With r2SCAN meta-GGA, we obtain for Br2Cl4Rb2Sn in I4/mmm, #139 (remark: doubtful: it includes the strain energy of another functional's geometry) a ΔE_mix vs. Fm-3m Rb2SnBr6 and Fm-3m Rb2SnCl6 of 4.258 meV per atom.